Calculated properties

Formula  Symmetry  Method  L* (CIELAB colour)  Colour parameter a*  b*  CIELAB chroma C*
rhombohedral La2PtAl3  R-3m  r²SCAN  83  -1  2  2
Mg5AgIn4  P4/mmm  r²SCAN  93  2  3  3
monoclinic Mo2RhPt6  C2/m  r²SCAN  87  0.00  1  1
Ca3Mg11  Immm  r²SCAN  91  0.00  1  1
monoclinic CuNiSe3  C2/m  r²SCAN  82  0.00  2  3
La12Ru6Sn  Im-3  r²SCAN  80  2  1  2
orthorhombic Zr3PdC  Cmcm  r²SCAN  78  -1  13  13
tetragonal Y2TiIr4P3  P-4m2  r²SCAN  71  -3  -4  5
rhombohedral Ti4Ru  R-3m  r²SCAN  80  0.00  0.00  0.00
cubic Ta5AuS  F-43m  r²SCAN  76  2  1  2
Mg2AgGa2Al2  C2/m  r²SCAN  88  0.00  -2  2
orthorhombic Sc3NiIr  Pmmn  r²SCAN  76  -2  4  5
BiSb  Pmma  r2SCAN+rVV10  91  -2  1  2
hexagonal LaAgAs  P63/mmc  r²SCAN  72  -5  1  5
orthorhombic Zr4Ni3Pt  Pmm2  r²SCAN  78  0.00  2  2
monoclinic Mo4Rh3Pt2  C2/m  r²SCAN  85  1  -1  1